We ran r2SCAN on Ba₈Pd₁₁ [R3̄m] (remark: the magnetic order is undecided) and found that its max. atomic moment is 0.12 μ_B, its Js is 0.03 T and its magnitude of the spin polarization at the Fermi level is 28 %.
We ran r2SCAN+U on CoSc₂O₄ [Pnma] and found that its max. atomic moment is 2.61 μ_B, its Js is 0.00 T and its FM stabilisation energy against the most favourable competing order is -1 meV per magnetic atom.
When Ni3Pt13Cu2 [Cmmm] is calculated with r2SCAN (remark: the magnetic order is undecided), the max. atomic moment is 1.10 μ_B, the Js is 0.25 T, the magnitude of the spin polarization at the Fermi level is 13 % and the FM stabilisation energy against the most favourable competing order is 2 meV per magnetic atom.
When ZnAlCrSe₄ [Imma] is calculated with r2SCAN, the max. atomic moment is 2.90 μ_B, the Js is 0.00 T and the FM stabilisation energy against the most favourable competing order is -9 meV per magnetic atom.
We ran r2SCAN on CsPd3S4 [P6/mmm] (remark: the magnetic order is undecided) and found that its max. atomic moment is 0.17 μ_B, its Js is 0.05 T, its magnitude of the spin polarization at the Fermi level is 92 % and its FM stabilisation energy against the most favourable competing order is 2 meV per magnetic atom.
We ran r2SCAN on Sc₃TiC₂ [P6₃/mmc] (remark: the magnetic order is undecided) and found that its max. atomic moment is 0.61 μ_B, its Js is 0.08 T, its magnitude of the spin polarization at the Fermi level is 6 % and its FM stabilisation energy against the most favourable competing order is 0.8 meV per magnetic atom.
We ran r2SCAN on Ta₅W₁₇GeSb [P4mm] (remark: the magnetic order is undecided) and found that its max. atomic moment is 0.09 μ_B, its Js is 0.01 T, its magnitude of the spin polarization at the Fermi level is 4 % and its FM stabilisation energy against the most favourable competing order is 1 meV per magnetic atom.
We ran r2SCAN+U on FeTi4Sn3O16 [C2/m] and found that its max. atomic moment is 3.38 μ_B and its FM stabilisation energy against the most favourable competing order is -2 meV per magnetic atom.